ScAs3S6 (#160) by SCAN (remark: doubtful: it includes the strain energy of another functional's geometry) => energy of formation -0.62 eV/atom
Al2NbTi2 (#38) by AM05 (remark: doubtful: it includes the strain energy of another functional's geometry) => energy of formation -0.24 eV/atom
Mg3ZnHg2O6 (Pm) by r2SCAN+D3(BJ)-ATM => energy of formation -1.89 eV/atom
BaTiN2 (P4/nmm) by SevenNet-0 (machine-learned potential) => energy of formation -1.37 eV/atom